Formula & Symmetry & Functional & Electronic contribution to the dielectric constant & ε$_{ion}$ & Refractive index & Birefringence magnitude & Optical reflectivity at photon energies below E$_g$ & Electronic polarizability [Å³ per formula unit] \\
\hline
monoclinic Na$_2$Fe(SO$_4$)$_2$·2H$_2$O & P2$_1$/c, #14 & r2SCAN+U and HSE06 & 2.42 & 4.76 & 1.56 & 0.022 & 0.047 & 14.8 \\